| crystal | symmetry | system | method | remark | principal ²⁹Si hyperfine value (smallest in size) [MHz] | principal ²⁹Si hyperfine value (middle in size) [MHz] | principal ²⁹Si hyperfine value (largest in size) [MHz] |
|---|---|---|---|---|---|---|---|
| quartz (silica) | P3221 | V(O)-C(Si) associate, charge -1, spin 1/2, about C1 symmetry, nucleus: Si with 5 O at 1.64 to 1.88 Å, 2.79 Å from the atom with the most spin | HSE | the isotropic part lacks core polarization | -72.7 | -72.9 | -84.6 |
| silicon-I | - | Hf(i), charge 0, spin 1, about C3v symmetry, nucleus: Si with 4 Si at 2.32 to 2.49 Å and 1 Hf at 2.47 Å, 2.47 Å from the atom with the most spin | HSE | the ground state is unsure; sensitive to the k-mesh; the isotropic part lacks core polarization | 6.70 | 7.89 | 7.89 |
| beta-silicon nitride | - | V(N)-Al(Si) associate, charge -1, spin 1/2, on the N site with 3 Si at a mean 1.73 Å, about Cs symmetry, nucleus: Si with 3 N at 1.75 to 1.76 Å, 3.02 Å from the atom with the most spin | HSE | the isotropic part lacks core polarization | -537 | -542 | -633 |
| zincblende SiGe | - | V(Ge), an ordered alloy, charge -3, spin 1/2, about C2v symmetry, nucleus: Si with 3 Ge at 2.47 to 2.56 Å and 1 Si at 2.73 Å, with the most spin, mean of 2 alike | HSE | a lower, rearranged state exists; the state is in doubt; the isotropic part lacks core polarization | -523 | -532 | -564 |
| beta-silicon carbide | - | C(i), 3C polytype, charge +1, spin 1/2, about D2 symmetry, nucleus: Si with 4 C at 1.83 to 1.87 Å, 1.83 Å from the atom with the most spin, mean of 4 alike | HSE | the isotropic part lacks core polarization | -43.6 | -44.2 | -58.6 |
| zircon-type hafnium silicate | - | V(O)-N(O) associate, charge 0, spin 1/2, about Cs symmetry, nucleus: Si with 4 O at 1.63 to 1.65 Å, 5.5 Å from the atom with the most spin | HSE | this charge is never the stable one; the isotropic part lacks core polarization | -11.2 | -11.3 | -12.7 |
| Si2N2O | Cmc21 | vacancy of Si, charge +1, spin 1/2, about C1 symmetry, nucleus: Si with 1 O at 1.62 Å and 3 N at 1.71 to 1.74 Å, 3.49 Å from the atom with the most spin | HSE | the state is in doubt; the isotropic part lacks core polarization | 6.54 | 7.31 | 7.64 |